Q: What does r²SCAN give for Co₂RhSe₄ (space group P1̄, No. 2)?
A: The Drude plasma energy ħΩ_p is 2.08 eV, the root-mean-square Fermi velocity is 2.89 ×10⁵ m/s, the resistivity–mean free path product (ρλ) is 36.2 ×10⁻¹⁶ Ω m², the lowest plasma frequency ωp is 1.09 eV, the largest principal value of ωp is 2.86 eV and the ρλ product along the best axis is 19.8 ×10⁻¹⁶ Ω m².

Task: estimate the r²SCAN result for Zr₂CuAl₃ (space group Cm, No. 8).
Answer: Zr 4d partial density of states at the Fermi level per eV per Zr atom 0.76, Cu 3d partial density of states at the Fermi level per eV per Cu atom 0.099 and Al 3p partial density of states at the Fermi level per eV per Al atom 0.13

Task: estimate the r2SCAN+U+rVV10 shifted to the HSE06 gap result for Cs₂MnI₂Cl₂ (space group C2/m, No. 12).
Answer: direct absorption onset at α = 1 μm⁻¹ 4.75 eV, theoretical excess of the optical onset over the energy gap 0.27 eV, direct absorption onset at α = 10 μm⁻¹ 5.24 eV, α at 589 nm (direct transitions only) 0.00 per μm and maximum theoretical PV efficiency for a 0.5-micrometer-thick absorber (direct absorption only) 0.0 %

Task: estimate the r²SCAN result for HfTiCuAu (space group P4mm, No. 99).
Answer: Hf 5d electron count per atom (filled states) 3.2, DOS-weighted average of E − EF over occupied Hf 5d states -1.87 eV, Ti 3d electron count per atom (filled states) 2.9, DOS-weighted average of E − EF over occupied Ti 3d states -1.49 eV, Cu 3d electron count per atom (filled states) 9.7 and DOS-weighted average of E − EF over occupied Cu 3d states -3.29 eV